{"compound": "the gas-phase protolysis GeH2F2 + HF → GeHF3 + H2", "method": "r2SCAN-D4//ωB97X-D3(BJ)", "remark": "the same calculation in ωB97M-V missed its lab check on activation energies", "enthalpy of the singlet transition state relative to the separated reactants at 298 K [kJ/mol]": 112.5}
{"compound": "a-InGaO (In:Ga = 2:1)", "system": "O atom (bonded to 3 In; 3.96 Å from the defect) at an O vacancy (charge 0; the missing O was bonded to 1 In and 2 Ga; nearest metals Ga at 1.7 Å, Ga at 2.0 Å, In at 2.4 Å, In at 2.9 Å and Ga at 3.7 Å)", "method": "HSE06 on r2SCAN geometries", "remark": "such values missed their lab check; a learned potential made the glass; it may ionize in a larger cell", "NQCC C_Q for ¹⁷O [MHz]": 4.03}
{"compound": "gaseous NbCl4(OiPr)", "system": "name: tetrachloro(isopropoxo)niobium", "method": "G0W0@ωB97X-D3(BJ)//ωB97X-D3(BJ)", "remark": "not checked against measurements", "BE of occupied level 7 (levels counted from the highest, degeneracies grouped) [eV]": 13.3, "BE of occupied level 8 (levels counted from the highest, degeneracies grouped) [eV]": 13.7, "BE of occupied level 9 (levels counted from the highest, degeneracies grouped) [eV]": 13.8, "BE of occupied level 10 (levels counted from the highest, degeneracies grouped) [eV]": 14.4, "BE of occupied level 11 (levels counted from the highest, degeneracies grouped) [eV]": 14.5, "BE of occupied level 12 (levels counted from the highest, degeneracies grouped) [eV]": 14.5}
{"compound": "elementary step *CH3CH(CH3)OH → *CH3C(CH3)OH + *H on Ru(0001) in the presence of 1.9 adsorbed MeCp per nm²", "system": "1.59 nm² cell", "method": "r2SCAN+rVV10//rev-vdW-DF2", "remark": "the same calculation in rev-vdW-DF2 missed its lab check on clean surfaces' barriers; the clean surface's cell may differ in width", "change in transition-state energy from the clean surface, with both energies relative to the gas [eV]": 0.29}
{"compound": "rutile tin(IV) oxide", "space_group": "P4_2/mnm", "system": "Ni_{Sn}, charge -2, spin 1, about D2h symmetry", "method": "HSE06 hybrid DFT", "total net spin on nickel atoms [electrons]": 1.77, "total net spin on oxygen atoms [electrons]": 0.22, "total net spin on tin atoms [electrons]": 0.02}
{"compound": "NiAl", "space_group": "Pm-3m", "system": "randomly placed Ir atoms on Ni sites, 2.8 per 100 lattice sites, or 6% of the Ni sites", "method": "DFT (PBEsol)", "typical nearest-neighbor distance d(Ir–Ir) [Å]": 4.52, "typical nearest-neighbor distance from Ir to Ni [Å]": 2.84, "typical nearest-neighbor distance from Ir to Al [Å]": 2.52, "typical nearest-neighbor distance d(Ni–Ni) [Å]": 2.84, "typical nearest-neighbor distance from Ni to Al [Å]": 2.47, "typical nearest-neighbor distance d(Al–Al) [Å]": 2.83}
{"compound": "(101) surface of α-cristobalite SiO2 with a single-silanol density of 4.9 nm⁻²", "system": "N atom (in C2H9N2Si; bonded to 2 H and Si; accepting an H bond from O, donating an H bond to O) of the adsorbed product of the step O-SiH(NMe2)2* + NH3 → O-SiH(NH2)(NMe2)* + HNMe2 (earlier: SiH(NMe2)3 binds at O-H and loses NMe2 as HNMe2), coverage 0.61 per nm²", "method": "r2SCAN ΔSCF on r2SCAN+rVV10 geometries", "remark": "its lab check passed, but had no case like this; the product may have lower forms", "N 1s core ionization energy (relative to the vacuum level of the surface with no adsorbate, calibrated using one experimental peak) [eV]": 404.81}
{"compound": "glassy Ga2O3", "system": "Ga atom (bonded to 5 O; to 6 O without the defect; 3.90 Å from the defect) at an O vacancy (charge +2; the missing O was bonded to 3 Ga; nearest metals Ga at 1.9 Å, Ga at 2.1 Å, Ga at 2.4 Å, Ga at 3.5 Å and Ga at 3.5 Å)", "method": "LAK on r2SCAN geometries", "remark": "such values missed their lab check; a learned potential made the glass", "⁷¹Ga quadrupolar coupling constant C_Q [MHz]": 14.5}